First-principles data

Crystal; Space group; System; Functional; Remark; Result
trigonal PdTe2; P-3m1; r2SCAN-optimized geometry; HSE06 + Boltzmann transport with a constant mean free path; "the same calculation in r2SCAN missed its lab check; without dispersion, so weakly bound layers or chains may lie too far apart"; "ordinary weak-field Hall coefficient at 295 K (negative if electron-like) (field along a) -4.29 ×10⁻¹⁰ m³/C; ordinary weak-field Hall coefficient at 295 K (negative if electron-like) (field along c) -5.67 ×10⁻¹⁰ m³/C; ordinary weak-field Hall coefficient at 295 K (negative if electron-like) (averaged over directions) -4.75 ×10⁻¹⁰ m³/C"
atomic S on the Al/Ni-terminated NiAl(110) surface; -; 1.4 S atoms/nm², most stable site; r2SCAN+rVV10 on rescaled rev-vdW-DF2 geometries; the same calculation in rev-vdW-DF2 missed its lab check on pure metals; adsorption energy (S taken from gaseous H2S minus H2, negative if exothermic) -1.77 eV
diamond cubic Si; Fd-3m; Tc at an interstitial site (Tc_{i}), charge-state-specific ground-state geometry; HSE06; -; "change in formation energy at a hydrostatic volume change of -1.5% (charge +1, Fermi level at the valence band top) 21 meV; change in formation energy at a hydrostatic volume change of +1.5% (charge +1, Fermi level at the valence band top) -17 meV; change in formation energy at -2% biaxial strain in the (001) plane in the most favourable orientation (charge +1, Fermi level at the valence band top) 134 meV; change in formation energy at +2% biaxial strain in the (001) plane in the most favourable orientation (charge +1, Fermi level at the valence band top) 145 meV; change in formation energy at -1% strain under uniaxial stress along [110] in the most favourable orientation (charge +1, Fermi level at the valence band top) 80 meV; change in formation energy at +1% strain under uniaxial stress along [110] in the most favourable orientation (charge +1, Fermi level at the valence band top) 31 meV"
Sb substituting for one Rh atom at a depth of 3.7 Å in Rh(100); -; -; r2SCAN+rVV10 on rescaled rev-vdW-DF2 geometries; the same calculation in rev-vdW-DF2 missed its lab check on pure metals; substitution energy (Sb taken from gaseous SbH3 minus 3/2 H2, Rh returned to solid Rh) -1.78 eV
amorphous indium gallium zinc oxide with an atomic ratio of In:Ga:Zn = 4:1:1; -; "O atom (bonded to 3 In and 1 Ga; 2.66 Å from the defect) at an O vacancy holding one H (charge +1; as H on metal; the missing O was bonded to 2 In, 1 Ga and 1 Zn; nearest metals Ga at 2.0 Å, Zn at 2.2 Å, In at 2.4 Å, In at 2.6 Å and In at 2.8 Å)"; LAK on r2SCAN geometries; "such values missed their lab check; a learned potential made the glass; the sign means little, as η is near 1"; quadrupole coupling C_Q of ¹⁷O -1.67 MHz
Al(CH3)Cl2* → Al(CH3)Cl* + Cl* on Mo(111); -; -; r2SCAN+rVV10//rev-vdW-DF2; the same calculation in rev-vdW-DF2 missed its lab check; "activation barrier from the adsorbed reactant 0.26 eV; energy of the transition state relative to the gas-phase reactant -3.76 eV"
trigonal SiO2; P3_121; α-quartz phase, sheared on the (01-11) plane in the [2-1-10] direction, remaining stresses relaxed to zero; r²SCAN; the indices depend on the axes' setting, which may be turned 180° about c from the usual one; "volume change (at 21% shear strain) -3.4 %; volume change (at 24.5% shear strain) -4.7 %; volume change (at 28% shear strain) -6.0 %; volume change (at 29.8% shear strain) -6.9 %; volume change (at 31.5% shear strain) -7.8 %; volume change (at 35% shear strain) -9.2 %"
hexagonal Os; P6_3/mmc; free-standing 0.47 nm thick (10-10) film, 4 atomic planes, both surfaces ending in Os 0.79 Å above the adjacent plane as cut; r²SCAN; not checked against measurements; "excess energy over the bulk crystal (0 K) 1.257 eV/atom; excess energy per nominal surface area (0 K) 3.40 J/m²"
the gas-phase reaction SiCl(CH3)3 + Si(O)(OSiH3)2 → Si(CH3)3(OSiCl(OSiH3)2); -; "second reactant: a molecular model of a silanone, which is an Si=O; surface modeled: silica"; ωB97X-D3(BJ); -; "Si-Cl distance (reacting bond in the first reactant) 2.08 Å; Si-Cl Mayer bond order (reacting bond in the first reactant) 1.09; Hirshfeld charge on the Si in the first reactant 0.39 e"
amorphous InGaZnO4 with a low mass density of 5.53 g cm⁻³; -; "In atom (neighbours O at 2.06, 2.11, 2.17 and 2.18 Å; nearest metal Ga at 3.01 Å; 1.95 Å from the defect) at an O vacancy (charge +1; the missing O was bonded to 3 In; nearest metals In at 1.9 Å, In at 2.0 Å, In at 2.6 Å, Ga at 2.9 Å and In at 3.1 Å)"; HSE06 on r2SCAN geometries; "not checked against measurements; a learned potential made the glass; this method's Ga and In couplings were 30 to 70% too small in two measured radicals; the isotropic part lacks core polarization; this form is never the stable one in HSE06"; "isotropic ¹¹⁵In hyperfine coupling 1535 MHz; principal ¹¹⁵In hyperfine value (smallest in size) 1471 MHz; principal ¹¹⁵In hyperfine value (middle in size) 1476 MHz; principal ¹¹⁵In hyperfine value (largest in size) 1657 MHz"
Cr_ad on free-standing ML 2H-WS2; -; -; r2SCAN+rVV10+SOC; such values missed their lab check; "transition level above valence band (+1/0) 0.94 eV; transition level below conduction band (+1/0) 0.77 eV; transition level relative to the vacuum level (+1/0) -4.78 eV"
monoclinic (P21/c) ZrO2 with Ga on 6.25% of the cation sites and F on 3.12% of the anion sites; -; stress-free, one quasi-random Zr30Ga2O62F2 cell; r2SCAN+rVV10; not checked against measurements; energy relative to the polar Pca21 phase -25.5 meV per formula unit
amorphous indium gallium zinc oxide with an atomic ratio of In:Ga:Zn = 1:4:1; -; "In atom (bonded to 6 O; 3.88 Å from the defect) at interstitial H (charge -1; as H on metal; nearest metals Ga at 1.6 Å, Ga at 2.2 Å, Ga at 3.2 Å, Ga at 3.3 Å and In at 3.4 Å)"; r²SCAN; "not checked against measurements; a learned potential made the glass; usually not the lowest form at this charge; includes a lasting rearrangement of the glass; without the cell's charged background, about 0.2 eV higher per unit of positive charge; with the core hole its sign may differ"; "initial-state In 1s binding-energy shift (relative to its element's mean in the defect-free film) -0.10 eV; initial-state In 1s binding-energy shift (relative to the same atom without the defect) -0.01 eV"
In(NMe2)3 adsorbed on hydroxylated wurtzite ZnO(0001), with 5.6 bridging OH per nm²; -; coverage 0.92 × 10¹⁴ cm⁻², molecular state; r2SCAN+rVV10; "the slab has an unscreened polarization field; a bond of the surface opens"; "net Bader charge on the adsorbate 0.04 e; vacuum level shift on adsorption 0.63 eV"
otherwise H-terminated GaN(0001)-(2×2) with N adatoms; -; reaction Cl* + H* → HCl(g) (recombinative desorption) at an adatom and the nearest rest atom (N-H and Ga-Cl), A = 1.05 nm² per surface cell; r2SCAN+rVV10; -; zero-point correction to the reaction energy (to the separated products) -0.16 eV
Si0.5Ge0.5(100)(2×1) with one H per dimer atom; -; etch step F2(g) → F (on a further Si and a further Ge) + F (on its neighbour Si), with the surface's Si-Ge parted (the first reaction of F2 near the Ge-Si dimer bond of (*Ge)2(*SiH)GeH), surface area of 1.22 nm² per cell; rev-vdW-DF2//r2SCAN+rVV10; "not checked against measurements; one random arrangement of the alloy"; reaction energy (from the separated reactants to the product) -5.76 eV
isolated neutral Nb–Bi diatomic system; -; lowest electronic state found, head-on collision, vs. center-of-mass energy; scalar-relativistic MP2; not checked against measurements; "distance of closest approach (at 300 eV) 1.000 Å; distance of closest approach (at 1000 eV) 0.747 Å; distance of closest approach (at 3000 eV) 0.544 Å"
TiN(111), with a full layer of O in the places of the next N, and H on one O in three; -; pentakis(dimethylamido)tantalum adsorbed, 0.93 nm² cell, gas at 10 Pa; transition-state theory on r2SCAN+rVV10; not checked against measurements; log10 of the equilibrium fractional coverage by the intact molecule, ignoring reactions (250 °C) -5.3
gaseous AlCl2(NHMe); -; name: dichloro(methylamido)aluminium; PBE0-D3(BJ)//ωB97X-D3(BJ); -; vertical ionization energy 9.37 eV
amorphous ternary oxide containing indium and gallium in a mole ratio of 3 to 1; -; "In atom (bonded to 6 O; 3.43 Å from the defect) at an O vacancy holding two H (charge +2; as one H on metal and a hydroxyl; the missing O was bonded to 3 In; nearest metals In at 1.8 Å, In at 2.2 Å, In at 2.3 Å, In at 3.7 Å and In at 3.7 Å)"; LAK on r2SCAN geometries; "such values missed their lab check, which had only other elements; a learned potential made the glass"; quadrupole coupling C_Q of ¹¹⁵In 174 MHz
Ni(EtCp) adsorbed on Ni/Si-terminated NiSi(010) (axes b < a < c); -; -; optB88-vdW//rev-vdW-DF2; the same calculation in rev-vdW-DF2 missed its lab check; formation energy (against Ni(s), CH4(g) and H2(g)) 5.11 eV
reaction Ru(CH3NC(CH3)NCH2)(Me-amd)(CO)2* → Ru(Me-amd)(CO)2* + CH3NC(CH3)NCH2* on Ru(0001); -; Me-amd: N,N'-dimethylacetamidinate; RPBE//rev-vdW-DF2; this method puts whole depositions too far uphill; reaction energy (each species adsorbed separately) -0.68 eV
gaseous HfCp2Cl2; -; name: dichlorobis(cyclopentadienyl)hafnium; ωB97M-V//ωB97X-D3(BJ); -; "Hf 5d share of the extra electron's orbital in the relaxed anion 51 %; C 2p share of the extra electron's orbital in the relaxed anion 26 %; Cl 3p share of the extra electron's orbital in the relaxed anion 10 %; share of the extra electron's orbital in the relaxed anion that lies outside the free atoms' occupied shells 10 %; root-mean-square radius of the extra electron's orbital in the relaxed anion 2.1 Å"
model 2 of an amorphous HfO2 film on amorphous SiO2; -; "Hf atom (bonded to 7 O at 1.99 to 2.45 Å; 0.6 Å into the amorphous HfO2 from the interface) in a stack"; HSE06; one small model of the interface; intrinsic-atomic-orbital (IAO) charge of Hf (ground state) 1.60 e